DFT results

- VPt2Ge [I4/mmm]: DFT-r2SCAN (remark: not the ground state) magnetic moment 0.37 μ_B/atom
- Cu<sub>2</sub>BiScSe<sub>4</sub> [Amm2]: DFT-HSE06 calculated bandgap 1.13 eV
- SnSi<sub>2</sub>O<sub>6</sub> [C222], P2 site ordering, fraction of unlike pairs = 67%: DFT-r2SCAN (remark: doubtful: a label or description may not fit the structure that was computed) calculated bandgap 3.85 eV
- tetragonal CeRu2As2 [I4/mmm, no. 139], ε_biax = +1% in the (001) plane: DFT (LDA) electronic DOS in a window of about ±0.2 eV centered on the Fermi energy 1.482 states/eV per atom, spin polarization ratio near the Fermi energy 41.26 %, maximum site-projected spin moment 0.390 μB
- WSnTe<sub>4</sub> [Cm]: r2SCAN+rVV10 mean distance between the tin site and the 8 closest atoms 3.057 Å
- SrMgLiSi<sub>2</sub> [P4<sub>2</sub>/mmc]: PET-OMat-S (machine-learned potential) minimum optical phonon frequency ω<sub>min</sub> at the Γ point (imaginary modes negative) 84.31 cm⁻¹
- Mg<sub>2</sub>GdNi<sub>9</sub> [R-3m]: TASK (remark: doubtful: the run may have ended in a false, metastable or unconverged electronic or spin state) spin polarization ratio near the Fermi energy -49.04 %
- wurtzite CuH: WC calculated minimum direct band gap 1.439 eV
- BaTi<sub>2</sub>O<sub>5</sub> [Pnma], +1.5% (100) biaxial strain, out-of-plane dimension fixed: DFT-r2SCAN electron effective mass 2.25 m_e
- KSbI4 [C2/m]: r2SCAN+D3(BJ) volume 42.9 Å³ per atom
- ordered Ag<sub>2</sub>Si<sub>0.5</sub>Ge<sub>0.5</sub>S<sub>3</sub> [Cm], at 8 GPa: DFT-PBEsol calculated bandgap 0.78 eV
- C<sub>3</sub>H<sub>5</sub>ClN<sub>2</sub>S [P2<sub>1</sub>/c]: rVV10 volume 12.2 Å³ per atom